AM05 run on rubidium hexafluoroantimonate (No. 148), +1.2% biaxial strain in the (10-10) plane finished: cell volume per atom = 18 Å3/atom
r2SCAN+D3(BJ) run on Ga1 In2 S3 Se1 (No. 156), +3% uniaxial strain along [11-20] finished: cell volume per atom = 25 Å3/atom
PBEsol+D3(BJ) run on S3 Se2 Te2 Zn7 (No. 44) finished: directionally averaged hole effective mass (harmonic mean) = 0.362 m0
DFT-LDA run on cobalt monosilicide (No. 62) finished: near-Fermi-level density of states (DOS, window half-width ≈ 0.4 eV) = 0.587 states/eV per atom, largest on-site spin moment = 0.000 Bohr magnetons
GGA-PBEsol run on GaAlN2 (P3m1), -1% biaxial strain in the (0001) plane finished: theoretical band gap Eg = 2.8 eV
GGA-PBE run on Ga2 P1 Sb1 (No. 156) finished: near-Fermi-level density of states (DOS, window half-width ≈ 0.2 eV) = 0.057 states/eV per atom
GGA-PBE run on C8 Ge1 Si7 (No. 160), -3% uniaxial strain along [0001], other dimensions held finished: me* = 0.42 m0
mBJ run on Mg3ZnSi2O8 (R-3m) finished: theoretical minimum direct band gap = 5.575 eV